First-principles data

compound  system  functional  remark  segregation energy from its most stable site in bulk Ru (negative if bound) (most stable site) [eV]
C segregated to the Σ7 (213̄0)[0001] symmetric tilt GB in hexagonal close-packed Ru  1.64 solutes per nm² of boundary  r2SCAN meta-GGA  this method missed its lab check  -1.30